According to r²SCAN, HfPt$_5$As (P4/mmm, No. 123) has a ΔH$_f$ of -0.77 eV/atom. At the r²SCAN level, Mg$_2$RhGe (R3m, No. 160) shows a volume of 17.7 Å3/atom.